Computed values

With DFT (r2SCAN), we obtain for Al$_3$InPt$_4$Sr$_2$ (P$\bar{4}$m2, No. 115) a ρλ along the worst axis of 29.7 ×10⁻¹⁶ Ω m². Calculations on CoPdZr$_4$ (P4/mcc, No. 124) with DFT (r2SCAN) yield a ρλ along the worst axis of 20.0 ×10⁻¹⁶ Ω m². With DFT (r2SCAN), we obtain for SrAg3Ge2 (C2/m) a ρλ along the worst axis of 26.3 ×10⁻¹⁶ Ω m². With DFT (r2SCAN), we obtain for CuPd$_9$Ta$_2$ (P4/mmm, No. 123) a ρλ along the worst axis of 58.0 ×10⁻¹⁶ Ω m².